Simulation summary

formula; symmetry; case; method; bulk modulus [GPa]; experiment
Sc3SnC; Pm-3m; -; PET-OMAD-S (machine-learned potential); 103; -
NbMo; P4/nmm, #129; superlattice, 2/2 stacking; PBEsol; 232; -
sylvite (potassium chloride); -; -; PBEsol; 19; bulk modulus 17.4 GPa (NaCl structure, 298 K, adiabatic)
K4I3Cl; Pm-3m; -; PBEsol; 13; -
TiW2; I4/mmm, #139; -; PET-OMat-S (machine-learned potential); 206; -
ordered Sn0.5Ge0.25Si0.25; P-4m2, #115; -; PBEsol; 56; -
face-centered cubic rhodium metal; -; -; PET-OMAD-S (machine-learned potential); 275; bulk modulus 282 GPa (298 K)
wurtzite zinc oxide; -; (0001) plane strained biaxially by +3.6%; PBEsol; 123; unstrained ZnO (wurtzite, P63mc): bulk modulus 142.4 GPa
rock-salt PbSe; Fm-3m; -; PBE; 47; bulk modulus 50 GPa
ordered Mg0.5Zn0.5O; R3m, #160; +0.75% [11-20] uniaxial strain; PBEsol; 132; -
WMoIrPt; Pmm2, #25; -; PET-OMat-S (machine-learned potential); 287; -
SrCa2NSb; P4/mmm, #123; -; PBEsol; 58; -